Q: What does DFT-r2SCAN give for neutral interstitial boron in strontium disilicide (space group P4132, No. 213) (24-atom supercell, Sr-rich conditions)?
A: The defect formation enthalpy ΔHf is 2.14 eV.

Q: What does DFT-r2SCAN give for a neutral vacant tantalum site (site 2 of 2) in Ta3Nb2C5 (space group C2/m, No. 12) (30-atom cell, μi = μi(pure element))?
A: The defect formation enthalpy ΔHf is 3.69 eV.

Q: What does revTPSS give for a neutral antimony-on-selenium antisite (site 5 of 7) in GeBi3SbSe7 (space group P3m1, No. 156) (36-atom cell, μi = μi(pure element)) (remark: doubtful: it includes the strain energy of another functional's geometry)?
A: The defect formation enthalpy ΔHf is 1.61 eV.

Q: What does DFT-PBEsol give for a neutral Nb vacancy in Nb2CN (space group R-3m) (28-atom cell, from the pure elements)?
A: The defect formation enthalpy ΔHf is 2.86 eV.

Q: What does SevenNet-0 (machine-learned potential) give for a neutral Nb-on-Al antisite (next to 8 Al, 2 Nb and 2 W) in NbWAl6 (space group P4/mmm) (32-atom cell, from the pure elements)?
A: The defect formation enthalpy ΔHf is 0.34 eV.

Task: estimate the MACE-MPA-0 (machine-learned potential) result for a neutral vacant nitrogen site (site 8 of 8) in TaW7N8 (space group Pm, No. 6) (32-atom cell, μi = μi(pure element)).
Answer: defect formation enthalpy ΔHf 1.49 eV

Task: estimate the PET-OMat-S+D3(BJ) (machine-learned potential) result for a neutral gallium-on-phosphorus antisite (next to 4 Al) in GaAl4P5 (space group Imm2, No. 44) (30-atom cell, μi = μi(pure element)).
Answer: defect formation enthalpy ΔHf 3.61 eV

Task: estimate the rSCAN result for a neutral Si-on-Ge antisite (site 2 of 2) in GeSi6 (space group Cm) (42-atom cell, Si-rich) (remark: doubtful: it includes the strain energy of another functional's geometry).
Answer: defect formation enthalpy ΔHf -0.01 eV

Q: What does PET-OMat-S+D3(BJ) (machine-learned potential) give for neutral interstitial carbon in laitakarite (Bi4Se3) (space group R-3m, No. 166) (28-atom supercell, Se-rich conditions)?
A: The defect formation enthalpy ΔHf is 3.76 eV.

Task: estimate the MACE-MPA-0 (machine-learned potential) result for a neutral vacant niobium site in δ′-niobium nitride (space group P63/mmc, No. 194) (36-atom supercell, N-rich conditions).
Answer: defect formation enthalpy ΔHf -0.85 eV

Task: estimate the DFT-PBE result for a neutral S vacancy in Na2ZnS2 (space group Ibam) (30-atom cell, from the pure elements).
Answer: defect formation enthalpy ΔHf 2.92 eV

Task: estimate the DFT-PBEsol result for a neutral vacant fluorine site in sodium octafluoroprotactinate(V) (space group I4/mmm, No. 139) (24-atom cell, μi = μi(pure element)).
Answer: defect formation enthalpy ΔHf 4.60 eV